Computed values

YVCoAu in Amm2
functional: DFT (PBE)
maximum first-shell V–neighbour separation r_max: 2.249 Å

CsCl-type LaMg
functional: PET-MAD-S 1.6 (machine-learned potential)
longitudinal sound velocity vl (polycrystalline): 3.584 km/s
vt (polycrystal): 1.951 km/s
θD^el: 205.0 K

Li6CdCl8 in Fm-3m
functional: SevenNet-0 (machine-learned potential)
B0: 30 GPa

RuCoNi2Si8 in R3m, +2.25% [1-100]/[0001] shear strain
functional: DFT (PBE)
density of states N(E) averaged over approximately EF ± 0.4 eV: 0.279 states/eV per atom